Tl2HgS4 (space group I-42m) by r2SCAN+rVV10 => V/N 26.0 Å^3/atom
monoclinic Zr6Hf4CsAs8Te4 (space group #10) by r2SCAN meta-GGA => charge-current spin polarization Pj (majority spin positive) 0.00 %, highest Drude plasma frequency along any direction 3.70 eV, bulk resistivity times mean free path, ρ0λ 28.9 10⁻¹⁶ Ω m², ρ × λ (best axis) 19.1 10⁻¹⁶ Ω m², rms Fermi velocity 5.02 10⁵ m/s, ħω_p,a 3.68 eV
(100) tetragonal Mn4ZnN5 surface (space group #87) by r2SCAN meta-GGA => work function Φ 4.02 eV
rhombohedral GaSbB2O6 (space group #148) by rev-vdW-DF2 => crystallographic density Dx 4.90 g/cc, energy relative to the most stable decomposition products 50 meV per atom
(110) CsCl-type PtHf surface by r2SCAN meta-GGA => work function Φ 3.93 eV
trigonal Mo8Hg3Se16 (space group #164) by MPB, on r2SCAN+rVV10 with the gap of HSE06 => minimum center-to-center spacing of two waveguides at a wavelength of 1550 nm 868 nm
triclinic ReW5TaS22 (space group #1) by an independent-particle absorption spectrum (r2SCAN, shifted to HSE06's gap) => calculated absorption onset relative to the band gap 0.47 eV, birefringence Δn at 589 nm 0.863, optical constant n at 589 nm 3.22
Mn2Fe2AsS (space group Cmcm) by r2SCAN meta-GGA => crystallographic density Dx 5.96 g/cc, energy relative to the most stable decomposition products 57 meV per atom, E_coh 4.07 eV per atom, DOS at the Fermi level 0.21 per eV per atom
monoclinic WMg3O5 (space group #12) by r2SCAN+U => V/N 10.9 Å^3/atom
YTaB4 (space group Pbam) by r2SCAN meta-GGA => elastic shear modulus 188 GPa, Young's modulus (Y) 438 GPa
(10-10) hexagonal Au5K surface (space group #191) by r2SCAN meta-GGA => work function Φ 3.19 eV
(311) monoclinic Co2Fe6Mn surface (space group #12) by r2SCAN meta-GGA => γ_surf 2.54 J/m^2
orthorhombic YGeSbTe4 (space group #62), temperature: 900, bands: hse06, carriers: holes, doping: 19 by AMSET without the carriers' screening of phonons (r2SCAN's bands fitted to HSE06's, with spin-orbit coupling) => Seebeck coefficient calculated with AMSET at 900 K and a hole concentration of 10¹⁹ cm⁻³ 266 μV K⁻¹, (S²σ)_max for hole doping (AMSET, T = 900 K) 8.8 μW/(cm K²), (S²σ)_max for hole doping along the highest-PF axis (AMSET, T = 900 K) 20.4 μW/(cm K²), AMSET peak σS² along the most favorable axis divided by σS² along the least favorable axis at equal p-type doping and 900 K 23.9, peak p-type ZT at 900 K with an assumed lattice thermal conductivity 0.61
orthorhombic ZnSiN2 by HSE06 hybrid DFT => calculated minimum direct band gap 5.16 eV, crystallographic density Dx 4.90 g/cc, energy relative to the most stable decomposition products -184 meV per atom
Ni3Pt (space group P63/mmc) by OFR2 => site magnetic moment (max.) 0.74 Bohr magnetons, net magnetization 0.62 T, magnitude of the spin polarization at the Fermi level 81 %, energy of the lowest non-ferromagnetic order relative to the ferromagnetic state 29 meV per magnetic atom; vs expt.: Ni0.75Pt0.25 (alloy): saturation moment per atom = 0.44 μB
tetragonal IrTi by r2SCAN meta-GGA => magnetic moment per atom 0.00 μB per atom
(0001) rhombohedral BiSb3Te6 surface (space group #160) by r2SCAN+rVV10 => γ_surf 0.16 J/m^2
hexagonal BeTaB (space group #194) by phonons alone in r2SCAN, at 300 K => electronic mean free path ℓ at T = 300 K calculated with r²SCAN 41.7 nm
La3GaO6 (space group Cmc21) by r2SCAN meta-GGA => phonon thermal conductivity κph in the direction where it is highest, from the Boltzmann equation with r2SCAN at 300 K 4.19 W/m-K
(213) tetragonal RhFe3 surface (space group #139) by r2SCAN meta-GGA => γ_surf 2.48 J/m^2
orthorhombic VSi2 (space group #68) by phonons alone in r2SCAN, at 300 K => electronic mean free path ℓ at T = 300 K calculated with r²SCAN 4.3 nm
orthorhombic SrBa5O6 (space group #65) by HSE06 hybrid DFT => calculated band-gap energy 3.41 eV
hexagonal CoFe3Np2 (space group #194) by r2SCAN meta-GGA => enthalpy of formation -0.01 eV per atom
orthorhombic CuBa2O3 (space group #71) by Boltzmann equation in the hybrid HSE06 (remark: without scattering by spins) => max-to-min anisotropy ratio of the phonon thermal conductivity at 300 K from HSE06 BTE calculations 1.26, min. principal κL (300 K, BTE, HSE06) 4.76 W/m-K, average κL at 300 K (HSE06, BTE) 5.25 W/m-K